First-principles data

Crystal & Case & Functional & Remark & Result \\
\hline
HfO$_{2}$ in the tetragonal P42/nmc phase with 12.5% titanium substitution on the cation sublattice & ε$_{xx}$ = ε$_{yy}$ = 0% referred to the polar phase's (001) plane, this phase's own lowest-energy orientation, one SQS realization, Hf$_{28}$Ti$_{4}$O$_{64}$ & r2SCAN+rVV10 & this method missed its lab check; the tetragonal cell is distorted, and is tetragonal only on average & ΔE vs. polar Pca21 film 40.9 meV per formula unit \\
amorphous HfO$_{2}$ surface at a coverage of 6.7 F atoms per nm² & surface Hf atom (bonded to 3 O and 3 F, and to O of the adsorbate; 2.7 Å below the adsorbate-free surface's top heavy atom) beside intact adsorbed H2O, at a coverage of 0.84/nm² & r2SCAN on r2SCAN+rVV10 geometries & one small patch, and a learned potential made the glass; the surface is metastable, as it has a lower form; a bond of the surface opens & ground-state Bader charge of Hf 2.70 e; Bader charge of Hf with the core hole (hole charge included) 2.87 e \\
the gas-phase oxidative addition MoCl4 + H2S → MoH(SH)Cl4 & - & CCSD(T)//ωB97X-D3(BJ) & the same calculation in ωB97M-V missed its lab check on activation energies; its basis overbinds saddles with such heavy atoms, so the barrier is probably too low & enthalpy of activation at 298 K (triplet pathway, from separated reactants) 223.7 kJ/mol \\
pristine AlN (10$\bar{1}$0) facet & O atom (bonded to C, and to Al of the surface; O-C 1.21 Å, O-surface Al 1.87 Å; one of 2 alike) of intact adsorbed Mo(CO)6, at a coverage of 1.08/nm² & r2SCAN ΔSCF on r2SCAN+rVV10 geometries & not checked against measurements; a bond of the surface opens & core-level O 1s binding-energy shift relative to O bonded to C in gaseous hexacarbonylmolybdenum -1.74 eV; initial-state part of the O 1s shift (relative to O bonded to C in gaseous hexacarbonylmolybdenum) -0.44 eV; final-state (screening) part of the O 1s shift (relative to O bonded to C in gaseous hexacarbonylmolybdenum) -1.30 eV \\
amorphous In-Ga-O with In:Ga = 1:2 & O atom (bonded to 3 In at 2.08 to 2.15 Å), quenched sample no. 3, free of defects & HSE06 on r2SCAN geometries & such values missed their lab check; a learned potential made the glass & electric quadrupole coupling constant C_Q of the O-17 nucleus 5.27 MHz \\
NH$_{2}$/NH-terminated β-Si$_{3}$N$_{4}$(0001) (6.0 NH$_{2}$ nm⁻², 6.0 NH nm⁻²) & band of the wag of NH2 bonded to Hf and Si (mixed with the twist of NH2 bonded to Hf and Si; the higher in wavenumber of 2 such; one mode per cell) at the reacting site before the step N-HfCl2(NH2)* + NH3 → N-HfCl(NH2)2* + HCl (earlier: HfCl4 binds at N-H and loses Cl as HCl, then NH3 replaces the grafted group's Cl with NH2, releasing HCl), A$_{cell}$ = 1.5 nm² & r2SCAN+rVV10 & - & weight of the assigned motion in the band 72 % \\
reaction Ir(C2H4)2(acac)* → Ir(C2H4)(acac)* + C2H4* on Ir(211) precovered with 1.6 acac per nm² & 1.82 nm² cell, acac: acetylacetonate & rev-vdW-DF2 & this method missed its lab check on clean surfaces' barriers; the layer has a lower arrangement that the search missed; the barrier may be too high, as the path starts above the reactants' lowest state; the layer rearranges into a higher form than its reference, and a lower one may exist; the search may have missed a lower arrangement of the layer; DFT didn't follow the whole path & intrinsic activation energy of the surface step, from the adsorbed reactant 0.62 eV; apparent activation energy relative to the gas-phase reactant -1.71 eV \\
corundum (Al$_{2}$O$_{3}$) & platinum interstitial (Pt$_{\mathrm{i}}$), net magnetization 0 μB (q = +2), 1 μB (q = +1) & HSE06 & - & double donor level (2+/+) above E$_{v}$ 3.82 eV; double donor level (2+/+) below E$_{c}$ 4.29 eV \\
W(CO)$_{6}$ adsorbed on OH/H$_{2}$O-terminated GaN(0001), 3 OH and 1 H$_{2}$O per 4 top Ga atoms & adsorbed without dissociation, 0.95/nm² & ωB97M-V//r2SCAN+rVV10 & not checked against measurements; the slab has an unscreened polarization field; the surface is metastable, as it has a lower form & adsorption energy, defined as E(adsorbate/surface) − E(surface) − E(free adsorbate) -0.44 eV \\
OH-terminated α-quartz SiO$_{2}$(0001) (geminal silanols, 9.7 OH/nm²) & etch step (*O)2SiCl2 + HCl(g) + H2O(g) → (*O)SiCl3 + *OH + H2O(g) (HCl breaking the Si-O back bond, with H2O as the proton's relay), 1.44 nm² slab model & HSE06-D3(BJ)//r2SCAN+rVV10 & - & theoretical HOMO–LUMO gap of the thin slab before the step, including surface states 7.43 eV; E$_{HOMO}$ (slab, before reaction, vs. vacuum) -9.07 eV; energy of the lowest unoccupied state of the initial slab, referenced to vacuum -1.65 eV; theoretical band gap E$_{g}$ of the thin slab after reaction (surface states included, any gas-phase product removed) 7.48 eV; vacuum-referenced energy of the slab's highest occupied state after reaction and desorption of any volatile product -8.95 eV; slab LUMO energy vs. vacuum after reaction, with any gas-phase product removed -1.47 eV \\
initially bare Cu(100), then modified (added Cl: 7.9 per nm²) & recoil ejection of CuCl from the surface, kick along the outward normal to the group CuCl as a whole with ligands that it shared with its neighbours, which has 8 Cu-Cu, 1 Cu-Cl and 3 Cl-Cu bonds to the surface and whose Cu lies 1.66 Å below the highest atom, 1.01 nm² cell at 0 K, one trajectory after a recoil of 6.533 eV & r2SCAN molecular dynamics & - & ΔE$_{pot}$(t = 15.45 fs) 0.72 eV; ΔE$_{pot}$(t = 31.66 fs) 1.46 eV; ΔE$_{pot}$(t = 48.14 fs) 1.66 eV; ΔE$_{pot}$(t = 68.43 fs) 2.58 eV; ΔE$_{pot}$(t = 85.9 fs) 2.74 eV; ΔE$_{pot}$(t = 107.22 fs) 3.25 eV \\
hafnon (HfSiO$_{4}$) & complex of substitutional aluminum on the silicon site and the hydrogen interstitial (Al$_{\mathrm{Si}}$–H$_{\mathrm{i}}$), charge +1, spin 1/2, about C1 symmetry, nucleus: O with 1 Al at 1.81 Å and 2 Hf at 2.20 to 2.33 Å, with the most spin & HSE06 & - & oxygen-17 hyperfine interaction tensor eigenvalue closest to zero 74.9 MHz; intermediate-magnitude principal value of the ¹⁷O hyperfine tensor 76.8 MHz; ¹⁷O HFC principal value A$_{ii}$ (greatest in magnitude) -298 MHz; core-polarization contribution to the ¹⁷O isotropic hyperfine coupling constant 105 MHz \\